DFT results

formula & case & theory & remark & result \\
\hline
the reaction CHCHC(CHC)CHC* + O* → CCHC(CHC)CHC* + OH* on Ni(111) & - & harmonic transition-state theory on RPBE//rev-vdW-DF2 & - & common logarithm of the rate constant of the forward reaction in s⁻¹ per site, at 200 °C and unit coverages -0.2; common logarithm of the rate constant of the forward reaction in s⁻¹ per site, at 300 °C and unit coverages 2.2; common logarithm of the rate constant of the forward reaction in s⁻¹ per site, at 400 °C and unit coverages 3.8; log10 kb (s⁻¹ per site, unit coverages) at 300 °C 4.0 \\
decomposition of chemisorbed or physisorbed CH3CCC(CH3)O to surface-bound CH3CCCCH3 and O on Al/Rh-terminated RhAl(110) & - & harmonic transition-state theory on RPBE//rev-vdW-DF2 & - & log10 of the rate constant of the forward reaction in s⁻¹ at 200 °C -0.4; log10 of the rate constant of the forward reaction in s⁻¹ at 300 °C 1.9; log10 of the rate constant of the forward reaction in s⁻¹ at 400 °C 3.5; log10 kb (s⁻¹ per site, unit coverages) at 300 °C 5.1; log10 of the probability of reaction per surface impingement from the gas at 300 °C -5.5 \\
the reaction Al(C2H5)Cl2* → Al(C2H5)Cl* + Cl* on Al-terminated Al3Ta(110) & - & harmonic transition-state theory on RPBE//rev-vdW-DF2 & - & log10 of the rate constant of the forward reaction in s⁻¹ at 200 °C 9.2; log10 of the rate constant of the forward reaction in s⁻¹ at 300 °C 9.9; log10 of the rate constant of the forward reaction in s⁻¹ at 400 °C 10.4; log10 kb (s⁻¹ per site, unit coverages) at 300 °C 12.3; log10 of the probability of reaction per surface impingement from the gas at 300 °C 0.0 \\
CHCCC(ads) → CHC(ads) + C2(ads) on Mo(110) & - & harmonic transition-state theory on RPBE//rev-vdW-DF2 & - & log10 of the rate constant of the forward reaction in s⁻¹ at 200 °C 7.2; log10 of the rate constant of the forward reaction in s⁻¹ at 300 °C 8.2; log10 of the rate constant of the forward reaction in s⁻¹ at 400 °C 9.0; log10 kb (s⁻¹ per site, unit coverages) at 300 °C -0.3 \\
the reaction Ti(C6H6)2* → Ti(cyclo[CCHCHCHCHCH])(C6H6)* + H* on Si-terminated C54-TiSi2(111) precovered with 15.4 Si per nm² & 1.82 nm² cell & harmonic transition-state theory on RPBE//rev-vdW-DF2 & the surface itself rearranges; the barrier may be too high, as the path starts above the reactants' lowest state; the layer is metastable; the barrier may be too low, as DFT didn't follow the whole path & log10 of the rate constant of the forward reaction in s⁻¹ at 200 °C 0.9; log10 of the rate constant of the forward reaction in s⁻¹ at 300 °C 2.9; log10 of the rate constant of the forward reaction in s⁻¹ at 400 °C 4.4 \\
the reaction SiH3F* → SiH3* + F* on Si-terminated Mo3Si(110) & - & harmonic transition-state theory on optB88-vdW//rev-vdW-DF2 & the same calculation in rev-vdW-DF2 missed its lab check on barriers & log10 of the rate constant of the forward reaction in s⁻¹ at 200 °C 7.0; log10 of the rate constant of the forward reaction in s⁻¹ at 300 °C 8.0; log10 of the rate constant of the forward reaction in s⁻¹ at 400 °C 8.7; log10 kb (s⁻¹ per site, unit coverages) at 300 °C 9.9; log10 of the probability of reaction per surface impingement from the gas at 300 °C 0.0 \\
reaction of surface-bound C6H6 with one oxygen adatom to yield an adsorbed CCHCHCHCHCH ring and adsorbed OH on the (211) face of iridium & - & harmonic transition-state theory on RPBE//rev-vdW-DF2 & - & common logarithm of the rate constant of the forward reaction in s⁻¹ per site, at 200 °C and unit coverages -7.9; common logarithm of the rate constant of the forward reaction in s⁻¹ per site, at 300 °C and unit coverages -4.2; common logarithm of the rate constant of the forward reaction in s⁻¹ per site, at 400 °C and unit coverages -1.6; log10 kb (s⁻¹ per site, unit coverages) at 300 °C 1.9 \\
CNH* → CN* + H* on the Si-terminated CoSi2(111) surface & - & harmonic transition-state theory on r²SCAN+rVV10//rev-vdW-DF2 & the same calculation in rev-vdW-DF2 missed its lab check on barriers & log10 of the rate constant of the forward reaction in s⁻¹ at 200 °C 0.3; log10 of the rate constant of the forward reaction in s⁻¹ at 300 °C 2.3; log10 of the rate constant of the forward reaction in s⁻¹ at 400 °C 3.7; log10 kb (s⁻¹ per site, unit coverages) at 300 °C 2.2 \\
loss of one H atom from adsorbed HCOO to the Rh(111) surface, leaving CO2* and H*, at a CO precoverage of 6.0 per nm² & cell cross-section 1.01 nm^2 & harmonic transition-state theory on RPBE//rev-vdW-DF2 & the barrier may be too high, as the path starts above the reactants' lowest state & log10 of the rate constant of the forward reaction in s⁻¹ at 200 °C 6.5; log10 of the rate constant of the forward reaction in s⁻¹ at 300 °C 7.8; log10 of the rate constant of the forward reaction in s⁻¹ at 400 °C 8.7; log10 kb (s⁻¹ per site, unit coverages) at 300 °C 1.7 \\
the reaction CH* → C* + H* on Al/Ir-terminated IrAl(110) & - & harmonic transition-state theory on RPBE//rev-vdW-DF2 & the surface itself rearranges & log10 of the rate constant of the forward reaction in s⁻¹ at 200 °C -2.8; log10 of the rate constant of the forward reaction in s⁻¹ at 300 °C 0.0; log10 of the rate constant of the forward reaction in s⁻¹ at 400 °C 1.9; log10 kb (s⁻¹ per site, unit coverages) at 300 °C 4.4 \\
loss of one H atom from adsorbed CH3N(CH2)CH2C(CH2)O to the Cu(111) surface, leaving CH2N(CH2)CH2C(CH2)O* and H* & - & harmonic transition-state theory on RPBE//rev-vdW-DF2 & - & log10 of the rate constant of the forward reaction in s⁻¹ at 200 °C 7.0; log10 of the rate constant of the forward reaction in s⁻¹ at 300 °C 8.2; log10 of the rate constant of the forward reaction in s⁻¹ at 400 °C 9.1; log10 kb (s⁻¹ per site, unit coverages) at 300 °C 11.2 \\
step in which adsorbed Ru(CH3)F4 and adsorbed H react to give adsorbed RuF4 and adsorbed CH4 on Ru(0001) & - & harmonic transition-state theory on RPBE//rev-vdW-DF2 & - & common logarithm of the rate constant of the forward reaction in s⁻¹ per site, at 200 °C and unit coverages -1.2; common logarithm of the rate constant of the forward reaction in s⁻¹ per site, at 300 °C and unit coverages 1.4; common logarithm of the rate constant of the forward reaction in s⁻¹ per site, at 400 °C and unit coverages 3.3; log10 kb (s⁻¹ per site, unit coverages) at 300 °C -3.5 \\
the reaction Al(CH3CH(CH2)CH3)F* → Al(CH3CH(CH2)CH3)* + F* on Al/Co-terminated CoAl(110) & - & harmonic transition-state theory on r²SCAN+rVV10//rev-vdW-DF2 & the same calculation in rev-vdW-DF2 missed its lab check on barriers; the slab's lower magnetic state isn't used & log10 of the rate constant of the forward reaction in s⁻¹ at 200 °C 7.3; log10 of the rate constant of the forward reaction in s⁻¹ at 300 °C 8.3; log10 of the rate constant of the forward reaction in s⁻¹ at 400 °C 8.9; log10 kb (s⁻¹ per site, unit coverages) at 300 °C 11.6 \\
SiF3N(CH3)2 dissociation into N(CH3)2 and SiF3 on the Ni-terminated (100) surface of δ-Ni2Si (lattice axes b < a < c) & - & harmonic transition-state theory on r²SCAN+rVV10//rev-vdW-DF2 & the same calculation in rev-vdW-DF2 missed its lab check on barriers; DFT didn't follow the whole path & log10 of the rate constant of the forward reaction in s⁻¹ at 200 °C 2.6; log10 of the rate constant of the forward reaction in s⁻¹ at 300 °C 4.3; log10 of the rate constant of the forward reaction in s⁻¹ at 400 °C 5.5; log10 kb (s⁻¹ per site, unit coverages) at 300 °C 3.4; log10 of the probability of reaction per surface impingement from the gas at 300 °C -2.5 \\
the reaction MoO2(HCl)NCl* → MoO2NCl* + HCl* on Mo/N-terminated β-Mo2N(001) & - & harmonic transition-state theory on optB88-vdW//rev-vdW-DF2 & the same calculation in rev-vdW-DF2 missed its lab check on barriers; only an estimate, as no saddle converged & log10 of the rate constant of the forward reaction in s⁻¹ at 200 °C 9.7; log10 of the rate constant of the forward reaction in s⁻¹ at 300 °C 10.1; log10 of the rate constant of the forward reaction in s⁻¹ at 400 °C 10.4; log10 kb (s⁻¹ per site, unit coverages) at 300 °C 8.4 \\
the reaction SiHCl3* → SiCl3* + H* on Si-terminated NbSi2(10-12) & - & harmonic transition-state theory on r²SCAN+rVV10//rev-vdW-DF2 & the same calculation in rev-vdW-DF2 missed its lab check on barriers; the saddle is mainly another motion than the bond's breaking & log10 of the rate constant of the forward reaction in s⁻¹ at 200 °C 10.7; log10 of the rate constant of the forward reaction in s⁻¹ at 300 °C 10.9; log10 of the rate constant of the forward reaction in s⁻¹ at 400 °C 11.1; log10 kb (s⁻¹ per site, unit coverages) at 300 °C 3.3; log10 of the probability of reaction per surface impingement from the gas at 300 °C -1.9 \\
AlBrCl* → AlBr* + Cl* on the Al-terminated Al3Ti(110) surface & - & harmonic transition-state theory on optB88-vdW//rev-vdW-DF2 & the same calculation in rev-vdW-DF2 missed its lab check on barriers & log10 of the rate constant of the forward reaction in s⁻¹ at 200 °C 8.6; log10 of the rate constant of the forward reaction in s⁻¹ at 300 °C 9.3; log10 of the rate constant of the forward reaction in s⁻¹ at 400 °C 9.8; log10 kb (s⁻¹ per site, unit coverages) at 300 °C 12.3 \\
the reaction MoI4* + H* → MoI3* + HI* on Si-terminated tetragonal MoSi2(112) & - & harmonic transition-state theory on optB88-vdW//rev-vdW-DF2 & the same calculation in rev-vdW-DF2 missed its lab check on barriers; close to its periodic image, so may depend on the cell's size; further bonds break past the saddle & common logarithm of the rate constant of the forward reaction in s⁻¹ per site, at 200 °C and unit coverages -4.5; common logarithm of the rate constant of the forward reaction in s⁻¹ per site, at 300 °C and unit coverages -1.4; common logarithm of the rate constant of the forward reaction in s⁻¹ per site, at 400 °C and unit coverages 0.7; log10 kb (s⁻¹ per site, unit coverages) at 300 °C -2.2 \\
the reaction HCHO* → HCO* + H* on Si-terminated TaSi2(10-12) & - & harmonic transition-state theory on r²SCAN+rVV10//rev-vdW-DF2 & the same calculation in rev-vdW-DF2 missed its lab check on barriers; the surface itself rearranges & log10 of the rate constant of the forward reaction in s⁻¹ at 200 °C 2.1; log10 of the rate constant of the forward reaction in s⁻¹ at 300 °C 4.0; log10 of the rate constant of the forward reaction in s⁻¹ at 400 °C 5.4; log10 kb (s⁻¹ per site, unit coverages) at 300 °C 6.5; log10 of the probability of reaction per surface impingement from the gas at 300 °C 0.0 \\
reaction Pt(MeCp)(CH3)3* → Pt(MeCp)(CH2)(CH3)2* + H* on Pt(111) & - & harmonic transition-state theory on RPBE//rev-vdW-DF2 & the reactant is unbound in this method, so this means little & log10 of the rate constant of the forward reaction in s⁻¹ at 200 °C 5.5; log10 of the rate constant of the forward reaction in s⁻¹ at 300 °C 6.8; log10 of the rate constant of the forward reaction in s⁻¹ at 400 °C 7.7 \\
transfer of one hydrogen atom from C2H2* to the surface, leaving CHC*, on Ni/Si-terminated NiSi(111) with Si preadsorbed at an areal density of 13.0 nm⁻² & cell cross-section 1.16 nm^2 & harmonic transition-state theory on r²SCAN+rVV10//rev-vdW-DF2 & the same calculation in rev-vdW-DF2 missed its lab check on clean surfaces' barriers & log10 of the rate constant of the forward reaction in s⁻¹ at 200 °C -4.6; log10 of the rate constant of the forward reaction in s⁻¹ at 300 °C -1.4; log10 of the rate constant of the forward reaction in s⁻¹ at 400 °C 0.8; log10 kb (s⁻¹ per site, unit coverages) at 300 °C 2.6; log10 of the probability of reaction per surface impingement from the gas at 300 °C 0.0 \\
reaction Ru(acac)* → Ru(CH3C(O)CC(CH3)O)* + H* on Ru/Si-terminated CsCl-type RuSi(110) & acac: acetylacetonate & harmonic transition-state theory on RPBE//rev-vdW-DF2 & the barrier may be too low, as DFT didn't follow the whole path & log10 of the rate constant of the forward reaction in s⁻¹ at 200 °C -3.6; log10 of the rate constant of the forward reaction in s⁻¹ at 300 °C -0.9; log10 of the rate constant of the forward reaction in s⁻¹ at 400 °C 1.1; log10 kb (s⁻¹ per site, unit coverages) at 300 °C 5.9 \\
the reaction TaNCl3* → TaNCl2* + Cl* on N-terminated ε-TaN(10-11) & - & harmonic transition-state theory on RPBE//rev-vdW-DF2 & - & log10 of the rate constant of the forward reaction in s⁻¹ at 200 °C 12.2; log10 of the rate constant of the forward reaction in s⁻¹ at 300 °C 12.2; log10 of the rate constant of the forward reaction in s⁻¹ at 400 °C 12.2; log10 kb (s⁻¹ per site, unit coverages) at 300 °C 6.1 \\
reaction Al(iPr-amd)(CH3)* → Al(iPr-amd)* + CH3* on Al-terminated θ-CuAl2(001) & iPr-amd: N,N'-diisopropylacetamidinate & harmonic transition-state theory on RPBE//rev-vdW-DF2 & - & log10 of the rate constant of the forward reaction in s⁻¹ at 200 °C 13.0; log10 of the rate constant of the forward reaction in s⁻¹ at 300 °C 13.1; log10 of the rate constant of the forward reaction in s⁻¹ at 400 °C 13.1; log10 kb (s⁻¹ per site, unit coverages) at 300 °C 12.1 \\
formation of CH3CH(CH3)CH3* and ScI2* from Sc(CH3CH(CH2)CH3)I2* and H* on the Al/Sc-terminated (111) facet of Al3Sc & - & harmonic transition-state theory on RPBE//rev-vdW-DF2 & the saddle is only one stage's, and another may be higher; DFT didn't follow the whole path & common logarithm of the rate constant of the forward reaction in s⁻¹ per site, at 200 °C and unit coverages 5.6; common logarithm of the rate constant of the forward reaction in s⁻¹ per site, at 300 °C and unit coverages 7.0; common logarithm of the rate constant of the forward reaction in s⁻¹ per site, at 400 °C and unit coverages 7.9; log10 kb (s⁻¹ per site, unit coverages) at 300 °C 4.3 \\
CH3C(O)CHCCH2* dissociation to CH3CCHCCH2* + O* on Si-terminated PtSi(011) (cell axes ordered b < a < c) & - & harmonic transition-state theory on RPBE//rev-vdW-DF2 & - & log10 of the rate constant of the forward reaction in s⁻¹ at 200 °C -3.3; log10 of the rate constant of the forward reaction in s⁻¹ at 300 °C -0.5; log10 of the rate constant of the forward reaction in s⁻¹ at 400 °C 1.4; log10 of the probability of reaction per surface impingement from the gas at 300 °C -1.4 \\
the reaction C2H4* → CH2CH* + H* on W(110) & - & harmonic transition-state theory on RPBE//rev-vdW-DF2 & - & log10 of the rate constant of the forward reaction in s⁻¹ at 200 °C 10.6; log10 of the rate constant of the forward reaction in s⁻¹ at 300 °C 11.1; log10 of the rate constant of the forward reaction in s⁻¹ at 400 °C 11.4; log10 kb (s⁻¹ per site, unit coverages) at 300 °C 4.8; log10 of the probability of reaction per surface impingement from the gas at 300 °C 0.0 \\
*CH3C(CH2)CH3 → *CH3C(CH2)CH2 + *H on t-WSi2(112) (tetragonal phase, Si-terminated) & - & harmonic transition-state theory on r²SCAN+rVV10//rev-vdW-DF2 & the same calculation in rev-vdW-DF2 missed its lab check on barriers & log10 of the rate constant of the forward reaction in s⁻¹ at 200 °C 7.4; log10 of the rate constant of the forward reaction in s⁻¹ at 300 °C 8.5; log10 of the rate constant of the forward reaction in s⁻¹ at 400 °C 9.3; log10 kb (s⁻¹ per site, unit coverages) at 300 °C 4.5; log10 of the probability of reaction per surface impingement from the gas at 300 °C 0.0 \\